First-principles data

DFT-r2SCAN run on MgZnO2 (Pmc21) with In replacing 12.5% of the Mg atoms, i.e. 2.6×10²¹ In atoms per cm³, chemically ordered alloy, periodic neutral impurities, r2SCAN lattice of the undoped host, spin-orbit coupling neglected (remark: not checked against measurements; the mass is rough, as the band is strongly mixed) finished: carrier group velocity at the Fermi surface divided by that of the pristine host band, corrected for the array's zone folding = 0.89
HISS run on F on O's site in amorphous InGaZnO4 (cooled at 3 K/ps), at an O site originally bonded to Ga at 1.85 Å, Zn at 1.96 Å, In at 2.16 Å, In at 2.38 Å (remark: a learned potential made the glass; not checked against measurements; one site in one model) finished: Fermi level, counted upwards from the conduction band minimum, at which the ion takes two electrons and parts into a neutral O vacancy and a distant ion (charge +1) = -0.10 eV
DFT-PBEsol run on amorphous SiO2 with a surface OH density of 4.1 nm⁻², band of the Si-O stretch of OH bonded to Si (mixed with the motion of the slab's own bonds; the lower in wavenumber of 2 such; 4 modes per cell) at the reacting site before the step O-H* + Si(nPr)(OMe)3 → O-Si(OMe)3* + C3H8, cell covering 1.5 square nanometres (remark: such values missed their lab check in r2SCAN+rVV10; one small patch, and a learned potential made the glass) finished: intensity-weighted ⟨ν̃_harm⟩ = 944 1/cm
RPBE//rev-vdW-DF2 run on IrCl3* → IrCl2* + Cl* on Ir(111) precovered with 7.8 CO/nm², 1.03 nm² of surface per periodic cell (remark: the layer rearranges into a higher form than its reference, and a lower one may exist) finished: forward barrier E_a,fwd, referenced to the adsorbed reactant = 0.58 eV, apparent activation energy relative to the gas-phase reactant = -0.19 eV, E_TS(covered) − E_TS(clean), both relative to the gas phase = 2.43 eV
HSE06 on r²SCAN geometries run on amorphous In-Ga-O with In:Ga = 3:1, In atom (bonded to 5 O; to 6 O without the defect; 3.59 Å from the defect) at an O vacancy with one H 2.3 Å away (charge -1; as H on metal; the missing O was bonded to 4 In; the metals nearest to the vacant site are Ga at 1.6 Å, In at 2.2 Å, In at 2.3 Å, In at 2.6 Å and In at 3.7 Å) (remark: such values missed their lab check, which had only other elements; a learned potential made the glass; it may ionize in a larger cell; metals trap two of the electrons, and in HSE06 such forms are almost never as stable as charge +1) finished: indium-115 quadrupolar coupling C_Q = 351 MHz
LAK ΔSCF on r²SCAN geometries run on Mo(110)/a-SiO2/Mo(110) stack with 1.8 extra O atoms per nm², O atom (bonded to 1 B at 1.39 Å, 1 Si at 1.64 Å and 1 Mo at 2.38 Å; bonded to the added B; 2.3 Å into the amorphous SiO2 from the electrode's outer plane) at interstitial B (1.7 Å into the amorphous SiO2 from the electrode's outer plane) in a stack (remark: atoms' shifts narrowly missed their lab check; one small model of the interface; the stack has a lower, rebuilt form; includes a wider rearrangement of the stack) finished: change in the same atom's O 1s binding energy on introducing the defect = 2.03 eV
PBEsol on r²SCAN+rVV10 geometries run on anatase-type TiO2–SiO2 superlattice with (001) stacking, alternating 5 and 1 cation layers, stress-free, space group I-4m2, axes of the ideal anatase cell with a ≤ b (remark: not checked against measurements; functionals give different space groups) finished: a-axis Born effective charge averaged over the Ti atoms = 6.36 e, average Ti Born charge Z* parallel to b = 6.36 e, avg. Ti Born effective charge (BEC, cc component) = 5.32 e, a-axis Born effective charge averaged over the Si atoms = 4.03 e, average Si Born charge Z* parallel to b = 4.03 e, avg. Si Born effective charge (BEC, cc component) = 4.53 e
ωB97M-V//ωB97X-D3(BJ) run on entrance-channel complex of the gas-phase W(CH3)3Br2 + Al(CH3)3 → W(CH3)4Br + Al(CH3)2Br exchange reaction, spin doublet (remark: not checked against measurements; strong spin-orbit coupling is left out) finished: enthalpy relative to the separated reactants at 298 K = -38.1 kJ/mol